{"compound": "TiMo2", "space_group": "Fmmm", "method": "PBEsol", "computed band gap [eV]": 0.00}
{"compound": "HfTiMoPd", "space_group": "P4mm", "method": "r2SCAN+SOC", "volume [Å³/atom]": 16.9}
{"compound": "LaRhSi3", "space_group": "Fmm2", "method": "HISS", "computed band gap [eV]": 0.00, "experiment": "LaRhSi3 (tI10 (BaNiSn3 type), I4mm): band gap 0 eV (a metal, no gap)"}
{"compound": "Ba2BiNbO6", "space_group": "R-3", "system": "+2% biaxial strain in the (0001) plane, other dimensions held", "method": "PBEsol", "energy relative to the unstrained cell [meV/atom]": 11.78, "mean in-plane stress, positive in tension [GPa]": 5.779}
{"compound": "Sr2ScO3H", "space_group": "I4mm", "method": "MACE-MPA-0 (machine-learned potential)", "shear modulus (Hill average) [GPa]": 53.38, "Young's modulus (Hill average) [GPa]": 135.9, "elastic constant C11 [GPa]": 187.0, "elastic constant C12 [GPa]": 62.59, "elastic constant C13 [GPa]": 56.08, "elastic constant C33 [GPa]": 174.3}
{"compound": "FeCd2Ag", "space_group": "P4/mmm", "system": "ε_biax = +2% in the (001) plane", "method": "r2SCAN", "remark": "doubtful: the differences between the cells may be largely numerical noise or rounding; without LO-TO splitting", "highest zone-center phonon frequency [cm-1]": 193}
{"compound": "Pb4Hg2Se4TeS", "space_group": "Cm", "method": "r2SCAN+rVV10", "volume [Å³/atom]": 33.4}
{"compound": "MgCu2Al3", "space_group": "P4/mmm", "method": "MACE-MPA-0 (machine-learned potential)", "remark": "doubtful: it relaxed to a cell whose proportions differ from the given one's by over 8%", "lowest optical phonon at the zone centre (negative if imaginary) [cm⁻¹]": 79.27}
{"compound": "TiNb3W2Al2", "space_group": "I4mm", "method": "r2SCAN", "formation energy [eV/atom]": -0.21}
{"compound": "Rb2VMnF6", "space_group": "Fm-3m", "method": "HSE06", "volume [Å³/atom]": 15.1}
{"compound": "trigonal barium disilicide", "method": "r2SCAN", "resistivity from phonons at 300 K (in the basal plane) [μΩ cm]": 27.86, "resistivity from phonons at 300 K (along c) [μΩ cm]": 48.42, "electron-phonon coupling constant λ": 0.343, "electrons' mean free path at 300 K [nm]": 9.230}
{"compound": "Au2MgZnAs2", "space_group": "P-4m2", "method": "HSE12s", "remark": "without LO-TO splitting", "highest zone-center phonon frequency [cm-1]": 222}
{"compound": "InGa4P2Sb3", "space_group": "I-4m2", "method": "PBEsol", "formation energy [eV/atom]": -0.16}
{"compound": "Sn4S7Se", "space_group": "R3m", "method": "PBEsol", "elastic constant C33 [GPa]": 87.06, "elastic constant C44 [GPa]": 24.17, "Poisson's ratio (Hill average)": 0.232, "longitudinal speed of sound in a polycrystal [km/s]": 4.063, "transverse speed of sound in a polycrystal [km/s]": 2.400, "elastic Debye temperature [K]": 276.2}
{"compound": "Nb2MoAlC2", "space_group": "P63mc", "method": "r2SCAN", "resistivity from phonons at 300 K (in the basal plane) [μΩ cm]": 53.05, "resistivity from phonons at 300 K (along c) [μΩ cm]": 127.2, "electron-phonon coupling constant λ": 0.585, "electrons' mean free path at 300 K [nm]": 3.037}
{"compound": "Sr3PbTe4", "space_group": "Pmmm", "method": "rev-vdW-DF2", "computed smallest direct gap [eV]": 1.647}
{"compound": "BAl2P2Sb", "space_group": "P3m1", "method": "PBEsol", "mean electron effective mass [m_e]": 0.35}
{"compound": "In3Ga2P3Bi2", "space_group": "R3m", "method": "r2SCAN", "remark": "without LO-TO splitting", "highest zone-center phonon frequency [cm-1]": 374}
{"compound": "HfZrO4 (HZO)", "space_group": "Pc", "system": "ε_biax = +0.5% in the (001) plane", "method": "PBEsol", "volume [Å³/atom]": 11.2}
{"compound": "Bi2AsSe", "space_group": "C2/m", "method": "PBEsol", "lattice constant a [Å]": 7.154, "lattice constant b [Å]": 4.016, "lattice constant c [Å]": 7.780, "density [g/cm³]": 8.868, "mean distance to the nearest neighbour [Å]": 2.974, "mean distance from Bi to its 6 nearest neighbours [Å]": 3.002}
{"compound": "GeHfO4", "space_group": "Cmmm", "method": "r2SCAN", "density [g/cm³]": 8.001, "mean distance to the nearest neighbour [Å]": 1.932, "lattice constant a [Å]": 6.487, "lattice constant b [Å]": 6.624, "lattice constant c [Å]": 3.044, "mean distance from the Hf site to its 6 nearest neighbours [Å]": 2.058}
{"compound": "Al4N3P", "space_group": "P3m1", "method": "OFR2", "volume [Å³/atom]": 12.5}
{"compound": "sellaite (magnesium fluoride)", "system": "under +4.5% shear between [001] and [110]", "method": "optB88-vdW", "computed band gap [eV]": 6.85, "experiment": "unstrained MgF2 (P42/mnm): band gap 12.2 eV"}
{"compound": "Ga2Al2PSb3", "space_group": "R3m", "method": "LDA", "density of states within about 0.2 eV of the Fermi level [states/eV per atom]": 0.042}